[DD-RSH-CAM] zinc telluride (ZnTe), Ir_Zn defect: nearest-neighbour distance d_NN of Ir (neighbour: Te), charge -1 = 2.56 Å, Ir dopant offset from the lattice site at q = -1 = 0.29 Å, nearest-neighbour distance d_NN of Ir (neighbour: Te), charge -2 = 2.54 Å, Ir dopant offset from the lattice site at q = -2 = 0.19 Å